Calculated properties

Crystal	System	Method	Remark	Shortest bond length C-H [Å]	Longest bond length C-H [Å]	Bond length C-N [Å]	Bond length C-C [Å]	Height above the adsorbate-free surface's top heavy atom [Å]
(101) face of alpha-cristobalite SiO₂ carrying 4.9 hydroxyls per square nanometre as single silanols	C atom (in a molecule with no bond to the surface; bonded to 2 H, N and C) of intact adsorbed HNEtMe, areal coverage of 0.61 per square nanometer	r2SCAN+rVV10	at best metastable, as a reacted form is lower	1.09	1.10	1.47	1.51	2.2